{"compound": "SnSc3B(110) surface", "space_group": "Pm-3m, cubic", "method": "r²SCAN+rVV10", "work function [eV]": 2.57}
{"compound": "CuHf2Sb3(110) surface", "space_group": "P-4m2, tetragonal", "method": "r²SCAN+rVV10", "work function [eV]": 4.58}
{"compound": "ThCr2Si2-type Pd2BaAs2(101) surface", "space_group": "I4/mmm, tetragonal", "method": "r²SCAN+rVV10", "work function [eV]": 4.50}
{"compound": "GaIn2Ni2(11-20) surface", "space_group": "P-3m1, trigonal", "system": "no spin", "method": "r2SCAN", "work function [eV]": 4.51}
{"compound": "In2Ba3N2(112) surface", "space_group": "Cmcm, orthorhombic", "method": "r²SCAN+rVV10", "work function [eV]": 2.52}
{"compound": "Au8Mg(13-3) surface", "space_group": "C2/m, monoclinic", "method": "r2SCAN", "work function [eV]": 4.83}
{"compound": "SnYLi(100) surface", "space_group": "F-43m, cubic", "method": "PBE", "work function [eV]": 2.71}
{"compound": "CdPtBa(001) surface", "space_group": "Pnma, orthorhombic", "method": "PBE", "work function [eV]": 2.27}
{"compound": "Zr2YPo3Te3(0001) surface", "space_group": "P-31m, trigonal", "method": "r²SCAN+rVV10", "work function [eV]": 5.45}
{"compound": "AuPtMg(311) surface", "space_group": "Cmmm, orthorhombic", "method": "r2SCAN", "work function [eV]": 4.64}
{"compound": "Ga2La(112) surface", "space_group": "I41/amd, tetragonal", "method": "r2SCAN", "work function [eV]": 3.59}
{"compound": "PtLa(111) surface", "space_group": "Cmcm, orthorhombic", "method": "PBE", "work function [eV]": 2.97}
{"compound": "Pd2RbS2(103) surface", "space_group": "I4/mmm, tetragonal", "method": "r2SCAN", "work function [eV]": 4.29}
{"compound": "TiGeSe(001) surface", "space_group": "P4/nmm, tetragonal", "method": "r²SCAN+rVV10", "work function [eV]": 5.16}
{"compound": "Sn5Au4Rb(0001) surface", "space_group": "P63/mmc, hexagonal", "method": "r2SCAN", "work function [eV]": 1.47}
{"compound": "PtBa(10-10) surface", "space_group": "P63/mmc, hexagonal", "method": "r²SCAN+rVV10", "work function [eV]": 1.98}
{"compound": "AgBaAs(001) surface", "space_group": "P4/nmm, tetragonal", "method": "r²SCAN+rVV10", "work function [eV]": 1.66}
{"compound": "L12 Co3V(111) surface", "system": "no spin", "method": "PBE", "work function [eV]": 5.08}
{"compound": "Ir2SrGe2(001) surface", "space_group": "I4/mmm, tetragonal", "method": "r2SCAN", "work function [eV]": 1.65}
{"compound": "Pb2GaPt5Cs(001) surface", "space_group": "P4/mmm, tetragonal", "method": "r²SCAN+rVV10", "work function [eV]": 1.50}
{"compound": "La2PbF2(01-11) surface", "space_group": "P-3m1, trigonal", "method": "r2SCAN", "work function [eV]": 3.06}
{"compound": "CaC2-type ytterbium dicarbide(110) surface", "method": "r²SCAN+rVV10", "work function [eV]": 3.10}
{"compound": "tetragonal germanium arsenide(110) surface", "method": "r²SCAN+rVV10", "work function [eV]": 4.51}
{"compound": "hcp scandium(10-12) surface", "space_group": "P63/mmc, hexagonal", "method": "PBE", "work function [eV]": 2.97, "lab value": "Sc (hcp, P63/mmc): work function = 3.5 eV"}